Task: estimate the LAK on r2SCAN geometries result for a Zn atom (bonded to 4 O at 1.91 to 2.15 Å) in amorphous In-Ga-Zn oxide (In:Ga:Zn = 1:4:1) (defect-free, quenched sample 8) (remark: such values missed their lab check; a learned potential made the glass).
Answer: quadrupole coupling C_Q of ⁶⁷Zn 35.4 MHz